Simulation summary

[DFT-r2SCAN] luzonite-type AlGa3As4, Pd(Ga) defect, an ordered alloy (remark: this charge state isn't settled): Bader charge of the Pd atom (defect charge 0) = -0.07 e, Bader charge of the Pd atom (defect charge -1) = -0.09 e
[DFT-r2SCAN] Zn4SeS3 (space group P-43m), interstitial Pd, an ordered alloy: Bader charge of the Pd atom (defect charge +1) = 0.17 e, Bader charge of the Pd atom (defect charge 0) = -0.13 e
[DFT-r2SCAN] α-quartz SiO2, Pd(Si) defect: Bader charge of the Pd atom (defect charge -4) = 0.12 e
[DFT-r2SCAN] cubic SrTiO3 (space group Pm-3m), interstitial Pd (remark: this charge state isn't settled): Bader charge of the Pd atom (defect charge +4) = 0.93 e
[DFT-r2SCAN] Al7ScN8 (space group #8), Pd(i) defect, an ordered alloy: Bader charge of the Pd atom (defect charge +4) = 0.76 e, Bader charge of the Pd atom (defect charge +3) = 0.51 e, Bader charge of the Pd atom (defect charge +2) = 0.26 e, Bader charge of the Pd atom (defect charge +1) = -0.10 e, Bader charge of the Pd atom (defect charge 0) = -0.54 e, Bader charge of the Pd atom (defect charge -1) = -1.01 e